Calculated properties

According to HSE06, interstitial C next to interstitial F in diamond cubic Si in Fd-3m (net spin 1 μB at charge 0 and 0 μB at charge -1) has an acceptor ionization energy (1−/0) of 0.74 eV and a (1−/0) level's depth below the conduction band minimum of 0.40 eV.
According to r2SCAN, magnesium incorporated on the boron sublattice in cubic BN in F-43m, cubic (total magnetization (μB): 2 for q = +1, 1 for q = 0) (remark: one charge would lose its carrier to a band; depends on the cell's size; this method missed its lab check) has a (0/1+) level relative to the valence band maximum of -0.09 eV and a donor ionization energy (0/1+) of 5.08 eV.
At the HSE06 on r2SCAN geometries level, a single interstitial Ag atom in a-GeSe2 (mean of per-cell minimum-energy sites) (remark: not checked against measurements; a learned potential made the glass; the guest binds to a flaw of the glass in some cells; a charge between them is left out, as it didn't stay on the guest) shows a (1−/1+) level relative to the valence band maximum of 0.78 eV.
According to G0W0@r2SCAN + r2SCAN+rVV10 relaxation energies, nitrogen at an interstitial site in stibnite Sb2S3 (remark: a lower state may be missing; not converged with the cell's size; not checked against measurements) has a (0/3+) level relative to the valence band maximum of 0.57 eV and an acceptor ionization energy (1−/0) of 0.50 eV.